DFT results

trigonal TaWSi₂C₄ [P3m1, #156], point defect P_{C} (next to 3 Si and 1 Ta), sublattice concentration 1/16 by PET-OMat-S (machine-learned potential) → ΔE_sub -0.29 eV
orthorhombic sodium aluminum iodide (NaAlI₄) [Pnma, #62], point defect K_{Na}, sublattice concentration 1/4 by PET-OMat-S (machine-learned potential) → ΔE_sub -0.57 eV
rhombohedral InGaPAs [R3m, #160], point defect Ge_{P}, sublattice concentration 1/7 by DFT-PBE → ΔE_sub 1.56 eV
cubic CaTaFe₄ [F4̄3m, #216], point defect Ti_{Ta}, sublattice concentration 1/4 by DFT-PBEsol (remark: doubtful) → ΔE_sub -0.45 eV